Relaxed structures from a DFT study of N on C's site at the 90° Shockley partial in C (Fd-3m)

They can include metastable forms and reference structures, such as a clean host or a free molecule. Learned potentials proposed many of the starting structures, and made any amorphous part.

The defect in the dipole's cell (C575N, charge +1), relaxed in r2SCAN:
576
Lattice="12.3639 -12.4029 0.0097 13.8274 12.4029 -0.0127 0 0 10.0687" pbc="T T T"
C 12.926 -10.569 0.015
C 14.338 -10.037 0.016
C 9.92 -8.518 0.009
C 14.279 -8.493 0.012
C 11.369 -7.989 0.011
C 15.702 -7.961 0.009
C 6.923 -6.465 0.015
C 11.343 -6.438 0.009
C 15.689 -6.435 0.007
C 8.396 -5.927 0.003
C 12.801 -5.924 0.009
C 12.82 -4.379 0.008
C 17.147 -4.41 0.006
C 5.402 -3.85 0.004
C 14.286 -3.873 0.006
C 18.594 -3.925 0.018
C 9.898 -3.842 0.005
C 18.629 -2.397 0.026
C 22.824 -2.416 0
C 9.96 -2.288 0.008
C 14.353 -2.33 0.004
C 2.36 -1.815 0.015
C 11.478 -1.79 0.006
C 2.196 -0.247 0.032
C 11.629 -0.244 0.017
C 0.708 0.264 0.015
C 4.981 0.316 0.046
C 13.115 0.26 0.003
C 13.252 1.806 0.005
C 22.404 1.771 -0.002
C 4.834 1.892 0.007
C 8.998 1.93 0.018
C 19.242 2.225 0.034
C 14.74 2.313 0
C 23.828 2.336 0.002
C 10.431 2.378 0.006
C 19.265 3.809 0.022
C 10.486 3.903 0.005
C 14.815 3.858 0.002
C 20.761 4.338 0.006
C 11.933 4.396 0.003
C 16.3 4.363 0.003
C 7.639 5.948 -0.002
C 11.955 5.928 0.003
C 16.318 5.921 0.002
C 9.08 6.439 0.011
C 13.4 6.441 0
C 17.789 6.441 0.004
C 9.075 7.949 0.024
C 13.383 7.983 -0.002
C 17.768 8.008 -0.002
C 10.501 8.465 -0.002
C 14.821 8.505 -0.002
C 14.757 10.052 -0.002
C 11.854 10.544 -0.01
C 20.071 -1.931 0.116
C 8.776 0.447 0.173
C 20.396 -0.449 0.406
C 7.274 0.458 0.842
C 21.89 -0.437 1.089
C 6.947 1.945 1.139
C 7.663 -3.815 1.234
C 7.674 -2.233 1.203
C 9.264 -1.74 1.249
C 18.074 -0.336 1.231
C 15.291 0.239 1.24
C 24.744 0.246 1.247
C 8.327 2.476 1.248
C 5.482 4.459 1.231
C 10.761 -10.587 1.269
C 12.182 -10.05 1.272
C 12.112 -8.503 1.27
C 16.426 -8.469 1.261
C 9.165 -8.02 1.27
C 13.547 -7.981 1.269
C 9.134 -6.444 1.265
C 13.527 -6.439 1.267
C 17.842 -6.438 1.255
C 19.285 -5.955 1.265
C 6.18 -5.942 1.27
C 10.607 -5.924 1.268
C 14.972 -5.925 1.266
C 19.291 -4.455 1.276
C 10.619 -4.364 1.267
C 14.992 -4.391 1.265
C 6.171 -4.348 1.26
C 20.721 -3.965 1.313
C 12.104 -3.86 1.267
C 16.443 -3.895 1.264
C 16.499 -2.36 1.261
C 3.13 -2.322 1.275
C 12.171 -2.313 1.268
C 17.949 -1.887 1.268
C 22.115 -1.938 1.26
C 4.59 -1.762 1.283
C 13.661 -1.809 1.263
C 13.795 -0.264 1.256
C 4.437 -0.2 1.343
C 9.516 -0.19 1.312
C 2.892 0.292 1.304
C 10.974 0.283 1.283
C 19.72 1.647 1.343
C 11.101 1.832 1.269
C 15.438 1.782 1.254
C 2.714 1.855 1.268
N 21.63 2.246 1.261
C 12.565 2.33 1.265
C 16.963 2.274 1.254
C 4.102 2.403 1.259
C 17.027 3.834 1.26
C 21.522 3.836 1.261
C 12.636 3.872 1.262
C 8.347 3.961 1.258
C 18.526 4.337 1.274
C 9.785 4.427 1.262
C 14.102 4.38 1.261
C 9.8 5.938 1.267
C 14.125 5.925 1.26
C 18.533 5.922 1.264
C 11.237 6.442 1.262
C 15.586 6.441 1.259
C 11.224 7.969 1.261
C 15.566 7.994 1.258
C 12.648 8.493 1.257
C 17.021 8.526 1.258
C 12.59 10.035 1.251
C 14.003 10.567 1.254
C 13.856 12.137 1.254
C 20.717 -2.468 1.351
C 19.529 0.146 1.473
C 7.371 -0.159 2.317
C 22.49 0.204 2.436
C 6.206 2.47 2.435
C 12.929 -10.568 2.531
C 14.339 -10.035 2.534
C 9.915 -8.524 2.529
C 14.279 -8.494 2.529
C 11.367 -7.993 2.528
C 15.702 -7.968 2.525
C 6.922 -6.466 2.524
C 11.342 -6.44 2.527
C 15.688 -6.442 2.524
C 8.394 -5.924 2.521
C 12.801 -5.925 2.526
C 17.124 -5.938 2.518
C 12.82 -4.381 2.525
C 17.137 -4.428 2.523
C 8.396 -4.339 2.511
C 18.576 -3.962 2.528
C 14.285 -3.874 2.523
C 5.433 -3.82 2.523
C 9.892 -3.836 2.526
C 18.592 -2.479 2.538
C 22.824 -2.401 2.525
C 9.944 -2.278 2.53
C 14.351 -2.333 2.521
C 5.391 -2.221 2.515
C 2.352 -1.817 2.528
C 11.471 -1.786 2.532
C 15.815 -1.837 2.517
C 7.021 -1.699 2.451
C 15.936 -0.289 2.503
C 24.04 -0.292 2.48
C 2.19 -0.247 2.538
C 11.622 -0.243 2.546
C 17.393 0.181 2.476
C 0.713 0.264 2.521
C 13.119 0.261 2.53
C 17.623 1.727 2.536
C 13.255 1.806 2.523
C 22.364 1.769 2.497
C 4.809 1.942 2.526
C 8.966 1.879 2.517
C 14.744 2.312 2.518
C 23.815 2.326 2.51
C 10.416 2.355 2.524
C 19.261 3.81 2.547
C 10.478 3.892 2.521
C 14.817 3.859 2.518
C 6.203 3.967 2.472
C 20.761 4.335 2.526
C 11.93 4.39 2.52
C 16.303 4.364 2.519
C 7.633 4.455 2.509
C 11.953 5.924 2.519
C 16.321 5.924 2.517
C 7.639 5.955 2.52
C 9.082 6.439 2.53
C 13.399 6.439 2.518
C 17.796 6.448 2.52
C 9.078 7.945 2.545
C 13.381 7.981 2.516
C 17.779 8.025 2.515
C 10.499 8.47 2.523
C 14.819 8.504 2.515
C 14.753 10.05 2.513
C 11.85 10.548 2.506
C 19.973 -1.945 2.647
C 8.823 0.318 2.553
C 19.239 2.234 2.591
C 5.03 0.445 2.697
C 19.639 -0.46 2.946
C 6.521 0.453 3.376
C 18.139 -0.451 3.615
C 21.943 -0.312 3.737
C 6.85 1.933 3.67
C 10.745 -10.59 3.785
C 12.175 -10.053 3.788
C 12.108 -8.506 3.788
C 16.424 -8.464 3.788
C 9.162 -8.008 3.788
C 13.545 -7.983 3.787
C 9.138 -6.443 3.782
C 13.525 -6.441 3.785
C 17.844 -6.438 3.774
C 6.179 -5.945 3.785
C 10.608 -5.922 3.784
C 14.969 -5.928 3.783
C 19.286 -5.948 3.787
C 6.171 -4.353 3.778
C 10.622 -4.365 3.783
C 14.989 -4.397 3.783
C 19.292 -4.445 3.796
C 20.726 -3.955 3.818
C 12.106 -3.86 3.783
C 16.436 -3.904 3.781
C 7.658 -3.816 3.77
C 16.488 -2.38 3.78
C 3.12 -2.331 3.781
C 12.175 -2.315 3.784
C 7.667 -2.23 3.752
C 17.921 -1.933 3.769
C 22.091 -1.89 3.776
C 4.558 -1.763 3.779
C 13.664 -1.808 3.781
C 9.225 -1.741 3.809
C 13.8 -0.263 3.783
C 4.288 -0.193 3.84
C 15.286 0.241 3.77
C 24.734 0.246 3.753
C 2.842 0.286 3.806
C 10.925 0.289 3.818
C 11.093 1.832 3.788
C 15.435 1.786 3.78
C 2.709 1.858 3.786
C 12.564 2.328 3.781
C 16.954 2.286 3.781
C 21.581 2.297 3.78
C 4.101 2.419 3.786
C 8.292 2.395 3.759
C 17.024 3.84 3.779
C 21.527 3.848 3.782
C 8.33 3.924 3.767
C 12.635 3.872 3.779
C 18.524 4.346 3.792
C 9.776 4.409 3.779
C 14.102 4.378 3.777
C 5.485 4.455 3.752
C 9.794 5.929 3.784
C 14.125 5.924 3.776
C 18.532 5.924 3.781
C 11.235 6.435 3.778
C 15.585 6.438 3.776
C 11.224 7.961 3.776
C 15.564 7.991 3.773
C 12.648 8.492 3.773
C 17.016 8.521 3.773
C 12.591 10.037 3.768
C 14.005 10.567 3.769
C 13.859 12.137 3.76
C 20.716 -2.449 3.852
C 9.37 -0.194 3.858
C 20.13 1.718 3.855
C 20.494 0.178 3.987
C 6.429 -0.178 4.83
C 9.912 -8.523 5.047
C 14.278 -8.493 5.047
C 11.364 -7.992 5.046
C 15.702 -7.961 5.043
C 6.921 -6.465 5.046
C 11.341 -6.44 5.044
C 15.689 -6.435 5.042
C 8.395 -5.928 5.038
C 12.8 -5.925 5.044
C 17.13 -5.928 5.036
C 12.82 -4.379 5.043
C 17.147 -4.409 5.041
C 8.401 -4.349 5.028
C 5.402 -3.851 5.038
C 14.286 -3.873 5.041
C 9.897 -3.843 5.04
C 22.825 -2.418 5.033
C 5.343 -2.293 5.028
C 9.96 -2.288 5.042
C 14.354 -2.329 5.039
C 2.36 -1.815 5.05
C 11.478 -1.79 5.041
C 15.826 -1.834 5.032
C 6.797 -1.725 4.962
C 15.992 -0.292 5.003
C 24.086 -0.288 5.013
C 17.548 0.192 4.963
C 22.639 0.192 4.977
C 0.706 0.264 5.05
C 13.115 0.26 5.038
C 17.695 1.737 5.011
C 13.253 1.806 5.04
C 22.373 1.76 5.036
C 4.834 1.892 5.041
C 14.742 2.313 5.037
C 23.809 2.33 5.037
C 10.431 2.378 5.041
C 6.208 2.45 4.967
C 19.267 3.813 5.05
C 10.486 3.903 5.039
C 14.816 3.858 5.037
C 6.199 3.956 5.001
C 20.756 4.349 5.041
C 7.632 4.445 5.023
C 11.933 4.396 5.037
C 16.302 4.363 5.037
C 7.639 5.948 5.032
C 11.955 5.928 5.037
C 16.319 5.92 5.036
C 9.08 6.438 5.045
C 13.4 6.441 5.035
C 17.789 6.441 5.038
C 13.383 7.983 5.033
C 17.768 8.008 5.032
C 10.501 8.465 5.031
C 14.821 8.505 5.032
C 14.756 10.052 5.032
C 11.854 10.544 5.023
C 12.924 -10.569 5.05
C 14.336 -10.037 5.051
C 18.594 -3.925 5.053
C 18.63 -2.396 5.061
C 20.073 -1.933 5.149
C 2.195 -0.248 5.067
C 11.629 -0.244 5.051
C 4.981 0.316 5.081
C 8.998 1.93 5.052
C 19.257 2.23 5.068
C 9.075 7.948 5.058
C 8.776 0.447 5.208
C 20.402 -0.453 5.443
C 7.274 0.458 5.877
C 21.895 -0.445 6.121
C 7.674 -2.233 6.238
C 6.947 1.944 6.173
C 10.749 -10.588 6.303
C 12.175 -10.051 6.306
C 12.109 -8.505 6.304
C 16.426 -8.469 6.296
C 9.148 -8.027 6.304
C 13.545 -7.981 6.304
C 9.13 -6.45 6.3
C 13.526 -6.439 6.302
C 17.842 -6.438 6.289
C 19.285 -5.955 6.3
C 6.179 -5.941 6.305
C 10.604 -5.926 6.302
C 14.972 -5.925 6.3
C 19.291 -4.455 6.311
C 10.619 -4.365 6.301
C 14.993 -4.391 6.299
C 6.17 -4.349 6.294
C 20.721 -3.966 6.347
C 12.104 -3.86 6.302
C 16.444 -3.893 6.298
C 7.662 -3.815 6.268
C 16.504 -2.356 6.296
C 3.13 -2.322 6.309
C 12.171 -2.313 6.302
C 17.955 -1.88 6.303
C 22.116 -1.941 6.294
C 4.59 -1.763 6.317
C 13.662 -1.808 6.297
C 9.264 -1.74 6.284
C 13.798 -0.264 6.29
C 18.097 -0.32 6.267
C 9.516 -0.19 6.346
C 15.295 0.241 6.274
C 24.738 0.245 6.281
C 2.892 0.292 6.338
C 10.974 0.283 6.317
C 11.102 1.832 6.303
C 15.447 1.783 6.288
C 2.713 1.855 6.303
C 21.534 2.221 6.304
C 12.566 2.33 6.299
C 16.977 2.276 6.29
C 4.101 2.403 6.293
C 8.327 2.476 6.283
C 17.031 3.834 6.294
C 21.494 3.817 6.296
C 12.636 3.872 6.297
C 8.347 3.961 6.292
C 18.528 4.337 6.309
C 9.785 4.427 6.297
C 14.103 4.38 6.295
C 5.482 4.459 6.265
C 9.8 5.938 6.302
C 14.125 5.925 6.294
C 18.534 5.922 6.299
C 11.237 6.442 6.296
C 15.586 6.44 6.294
C 11.224 7.969 6.295
C 15.566 7.994 6.292
C 12.648 8.494 6.291
C 17.021 8.526 6.293
C 12.59 10.034 6.285
C 14.002 10.567 6.288
C 13.853 12.137 6.288
C 20.718 -2.47 6.384
C 4.437 -0.2 6.378
C 19.903 1.696 6.37
C 19.551 0.158 6.503
C 7.371 -0.159 7.351
C 8.396 -4.34 7.546
C 5.391 -2.221 7.55
C 7.021 -1.699 7.485
C 15.944 -0.285 7.536
C 24.036 -0.294 7.516
C 17.403 0.187 7.508
C 22.49 0.199 7.477
C 22.34 1.759 7.538
C 23.799 2.321 7.544
C 6.206 2.47 7.469
C 6.203 3.967 7.507
C 7.633 4.455 7.543
C 13.381 7.981 7.55
C 17.779 8.024 7.55
C 14.819 8.504 7.549
C 14.753 10.05 7.547
C 11.85 10.547 7.541
C 12.927 -10.569 7.564
C 14.338 -10.035 7.568
C 9.908 -8.528 7.56
C 14.278 -8.494 7.562
C 11.362 -7.995 7.561
C 15.702 -7.968 7.559
C 6.92 -6.466 7.562
C 11.34 -6.442 7.56
C 15.688 -6.442 7.558
C 8.392 -5.925 7.555
C 12.8 -5.926 7.56
C 17.124 -5.938 7.552
C 12.82 -4.381 7.559
C 17.138 -4.427 7.557
C 18.576 -3.961 7.562
C 14.285 -3.873 7.557
C 5.433 -3.821 7.558
C 9.892 -3.836 7.56
C 18.595 -2.477 7.571
C 22.824 -2.402 7.561
C 9.944 -2.278 7.564
C 14.353 -2.331 7.554
C 2.352 -1.818 7.563
C 11.471 -1.786 7.566
C 15.818 -1.834 7.551
C 2.189 -0.247 7.572
C 11.623 -0.243 7.58
C 0.711 0.264 7.555
C 8.823 0.318 7.587
C 13.119 0.261 7.564
C 17.656 1.736 7.571
C 13.256 1.806 7.557
C 4.809 1.942 7.56
C 8.966 1.879 7.551
C 19.249 2.233 7.618
C 14.747 2.312 7.551
C 10.416 2.355 7.558
C 19.263 3.811 7.587
C 10.478 3.893 7.556
C 14.818 3.859 7.552
C 20.755 4.346 7.56
C 11.93 4.39 7.555
C 16.305 4.364 7.553
C 11.953 5.925 7.554
C 16.322 5.924 7.552
C 7.639 5.955 7.554
C 9.082 6.439 7.565
C 13.399 6.439 7.552
C 17.797 6.447 7.554
C 9.078 7.945 7.579
C 10.499 8.47 7.559
C 19.976 -1.944 7.681
C 5.03 0.445 7.732
C 19.648 -0.458 7.976
C 6.521 0.453 8.41
C 18.142 -0.45 8.645
C 6.85 1.933 8.705
C 10.747 -10.59 8.812
C 12.176 -10.053 8.821
C 12.109 -8.506 8.82
C 16.424 -8.464 8.822
C 9.162 -8.008 8.82
C 13.545 -7.983 8.82
C 9.138 -6.443 8.815
C 13.525 -6.441 8.819
C 17.844 -6.438 8.809
C 6.179 -5.945 8.821
C 10.608 -5.922 8.817
C 14.969 -5.928 8.817
C 19.286 -5.948 8.822
C 6.171 -4.353 8.815
C 10.622 -4.365 8.816
C 14.989 -4.397 8.816
C 19.292 -4.445 8.831
C 12.106 -3.86 8.817
C 16.436 -3.904 8.814
C 7.658 -3.816 8.804
C 16.489 -2.38 8.813
C 3.12 -2.331 8.815
C 12.175 -2.315 8.818
C 7.667 -2.23 8.786
C 17.922 -1.932 8.801
C 22.091 -1.89 8.815
C 4.558 -1.763 8.813
C 13.664 -1.808 8.814
C 9.225 -1.741 8.843
C 13.8 -0.263 8.816
C 21.944 -0.313 8.775
C 15.286 0.241 8.802
C 24.734 0.246 8.787
C 2.842 0.286 8.84
C 11.093 1.832 8.822
C 15.436 1.786 8.812
C 2.709 1.858 8.82
C 12.564 2.328 8.815
C 16.954 2.285 8.809
C 21.583 2.297 8.836
C 4.101 2.419 8.82
C 8.292 2.395 8.793
C 17.024 3.84 8.815
C 21.528 3.848 8.816
C 8.33 3.924 8.801
C 12.635 3.872 8.813
C 18.524 4.345 8.827
C 9.776 4.409 8.813
C 14.102 4.378 8.811
C 5.485 4.455 8.786
C 9.794 5.929 8.818
C 14.125 5.924 8.81
C 18.532 5.924 8.817
C 11.235 6.435 8.812
C 15.585 6.438 8.81
C 11.224 7.962 8.811
C 15.564 7.991 8.808
C 12.648 8.492 8.808
C 17.016 8.521 8.807
C 12.591 10.037 8.803
C 14.005 10.567 8.804
C 13.859 12.137 8.795
C 20.726 -3.955 8.854
C 20.716 -2.448 8.887
C 4.288 -0.193 8.874
C 9.37 -0.194 8.892
C 10.925 0.289 8.852
C 20.13 1.718 8.901
C 20.493 0.178 9.024
C 6.429 -0.178 9.865
C 6.797 -1.725 9.997
C 15.986 -0.295 10.036
C 24.088 -0.286 10.05
C 17.54 0.186 9.995
C 22.641 0.196 10.019
C 17.669 1.73 10.043
C 6.208 2.45 10.002
C 6.199 3.956 10.035
C 17.13 -5.929 10.07
C 8.401 -4.349 10.062
C 5.343 -2.293 10.062
C 15.824 -1.836 10.066
C 7.632 4.445 10.058
